DFT results

According to PBE+D3(BJ), Hf2SSe5Zr (#8) has a density ρ of 6.751 g cm⁻³, an average nearest-neighbor distance of 2.626 Å, a length of lattice vector a of 13.66 Å, a b lattice parameter of 3.709 Å, a c-axis length of 8.804 Å and a lattice parameter β (conventional cell) of 105.3 degrees. According to DFT (LDA), a (0001) film of Si3N4 (about 7 Å thick, with P for the outermost N) has an ionization potential (IP) of 6.05 eV.